DFT results

[r2SCAN+rVV10//rev-vdW-DF2] IrF₆* + Si* → IrF₅* + SiF* on Ir(211) (3.7 Si/nm² precoverage), A = 1.09 nm² (remark: the same calculation in rev-vdW-DF2 missed its lab check on clean surfaces' barriers; only an estimate, as no saddle converged; the clean surface's value is doubtful; it binds differently on the clean surface): ΔETS relative to the clean surface (gas-phase reference for both) = 0.18 eV
[RPBE//rev-vdW-DF2] SiHCl₃(ads) → SiCl₃(ads) + H(ads) on NbSi₂(10-12) (Si termination, I precoverage 5.2 nm⁻²), A = 1.53 nm² (remark: the clean surface's value is doubtful; it binds differently on the clean surface): ΔETS relative to the clean surface (gas-phase reference for both) = 1.02 eV
[RPBE//rev-vdW-DF2] elementary step ScI₃* → ScI₂* + I* on Al₃Sc(111) (Al/Sc termination, CH₃CH(CH₂)CH₃ precoverage 3.4 nm⁻²), A = 1.16 nm² (remark: the barrier may be too high, as the path starts above the reactants' lowest state; the saddle has no imaginary mode on a rigid slab; the layer rearranges into a higher form than its reference, and a lower one may exist): ΔETS relative to the clean surface (gas-phase reference for both) = 3.42 eV
[r2SCAN+rVV10//rev-vdW-DF2] SiH₂Cl₂(ads) → SiHCl₂(ads) + H(ads) on Mo₃Si(110) (Si termination, Br precoverage 7.4 nm⁻²), A = 1.35 nm² (remark: the same calculation in rev-vdW-DF2 missed its lab check on clean surfaces' barriers; the saddle has no imaginary mode on a rigid slab; the layer rearranges into a higher form than its reference, and a lower one may exist; it binds differently on the clean surface): ΔETS relative to the clean surface (gas-phase reference for both) = 2.25 eV
[RPBE//rev-vdW-DF2] step Rh(acac)(CO)₂* → Rh(CH₃C(O)CHC(CH₂)O)(CO)₂* + H* on the (211) surface of rhodium precovered with 7.9 O atoms per square nanometre, 1.78 nm² cell, acac: acetylacetonate (remark: the layer rearranges into a higher form than its reference, and a lower one may exist; it binds differently on the clean surface): ΔETS relative to the clean surface (gas-phase reference for both) = 2.89 eV
[r2SCAN+rVV10//rev-vdW-DF2] reaction Ta(CH₃)₃Cl₂* → Ta(CH₂)(CH₃)₂Cl₂* + H* on Si-terminated TaSi₂(10-12) precovered with 6.5 CH₃ per nm², A = 1.53 nm² (remark: the same calculation in rev-vdW-DF2 missed its lab check on clean surfaces' barriers; the surface itself rearranges; the layer rearranges into a higher form than its reference, and a lower one may exist; a lower path, on which other bonds change too, may exist; it binds differently on the clean surface): ΔETS relative to the clean surface (gas-phase reference for both) = 1.84 eV
[RPBE//rev-vdW-DF2] reaction Co(tmeda)Cl* → CoCl* + tmeda* on Co/Si-terminated CoSi(100) precovered with 15.4 Si per nm², 1.56 nm² cell, tmeda: tetramethylethylenediamine (remark: the saddle has no imaginary mode on a rigid slab; the surface itself rearranges; the layer is metastable; a lower path, on which other bonds change too, may exist; the clean surface was searched harder than the layer; DFT didn't follow the whole path; the saddle is mainly another motion than the bond's breaking; it binds differently on the clean surface; the clean surface's cell may differ in width): ΔETS relative to the clean surface (gas-phase reference for both) = 0.32 eV
[rev-vdW-DF2] reaction AlH3(N(CH3)3)* → AlH3* + N(CH3)3* on Al/Ni-terminated NiAl(110) precovered with 1.2 iPr-dad per nm², 1.64 nm² cell, iPr-dad: 1,4-diisopropyl-1,4-diazabutadiene (remark: this method missed its lab check on clean surfaces' barriers; the barrier may be too high, as the path starts above the reactants' lowest state; the clean surface's cell may differ in width; the clean surface's value is doubtful): ΔETS relative to the clean surface (gas-phase reference for both) = 0.27 eV
[rev-vdW-DF2] the reaction SiH3CH3* → SiH2CH3* + H* on Si-terminated MnP-type RhSi(011) (axes b < a < c) precovered with 4.4 PF3 per nm², 1.58 nm² cell (remark: this method missed its lab check on clean surfaces' barriers; it binds differently on the clean surface): ΔETS relative to the clean surface (gas-phase reference for both) = 0.25 eV
[rev-vdW-DF2] reaction Ru(CH2CHCH2)2(cod)* → Ru(CH2CHCH2)(CH2CHCH)(cod)* + H* on Ru(0001) precovered with 7.5 CO per nm², 1.59 nm² cell, cod: 1,5-cyclooctadiene (remark: this method missed its lab check on clean surfaces' barriers; the clean surface's value is doubtful): ΔETS relative to the clean surface (gas-phase reference for both) = 0.16 eV
[optB88-vdW//rev-vdW-DF2] elementary step IrF₆* → IrF₅* + F* on IrAl(110) (Al/Ir termination, C₂H₅ precoverage 3.9 nm⁻²), A = 1.02 nm² (remark: the same calculation in rev-vdW-DF2 missed its lab check on clean surfaces' barriers; the clean surface's value is doubtful): ΔETS relative to the clean surface (gas-phase reference for both) = -0.40 eV
[RPBE//rev-vdW-DF2] the reaction Ti(N(CH3)2)2Cl2* → Ti(N(CH3)2)Cl2* + N(CH3)2* on Si-terminated C54-TiSi2(111) precovered with 13.9 H per nm², 1.36 nm² cell (remark: the surface itself rearranges; the layer rearranges into a higher form than its reference, and a lower one may exist; may include a further rebuilding of the surface; getting through the layer probably has a higher barrier; it binds differently on the clean surface): ΔETS relative to the clean surface (gas-phase reference for both) = 1.56 eV
[r2SCAN+rVV10//rev-vdW-DF2] the reaction Ru(CO)* → Ru* + CO* on Al-terminated RuAl(100) precovered with 16.7 O per nm², 1.07 nm² cell (remark: the same calculation in rev-vdW-DF2 missed its lab check on clean surfaces' barriers; the layer has a lower arrangement that the search missed; the surface itself rearranges; may include the slab's own magnetism; counts from the reactant's rearranged layer; the top may be too high, as its layer is in a higher form than the reactant's; only an estimate, as no saddle converged): ΔETS relative to the clean surface (gas-phase reference for both) = -0.11 eV
[RPBE//rev-vdW-DF2] CH₃CH₂I* → CH₃CHI* + H* on Cp-precovered Mo(110) (2.3 Cp/nm²), A = 1.75 nm² (remark: the clean surface's value is doubtful; only an estimate, as no saddle converged; a reactant or product has no intact minimum; the clean surface's cell may differ in width; further bonds break past the saddle): ΔETS relative to the clean surface (gas-phase reference for both) = 0.55 eV
[r2SCAN+rVV10//rev-vdW-DF2] reaction Ni(CH2CHCH2)(Cp)* → Ni(CH2CHCH2)* + (Cp)* on Ni-terminated δ-Ni2Si(100) (axes b < a < c) precovered with 13.4 Si per nm², A = 1.05 nm² (remark: the same calculation in rev-vdW-DF2 missed its lab check on clean surfaces' barriers; DFT didn't follow the whole path; it binds differently on the clean surface): ΔETS relative to the clean surface (gas-phase reference for both) = 1.24 eV
[optB88-vdW//rev-vdW-DF2] reaction Ru(CO)4* → Ru(CO)3* + CO* on Ru/Si-terminated CsCl-type RuSi(110) precovered with 4.1 CO per nm², A = 0.97 nm² (remark: the same calculation in rev-vdW-DF2 missed its lab check on clean surfaces' barriers; the barrier may be too high, as the path starts above the reactants' lowest state; the saddle has no imaginary mode on a rigid slab; the clean surface's value is doubtful): ΔETS relative to the clean surface (gas-phase reference for both) = 0.21 eV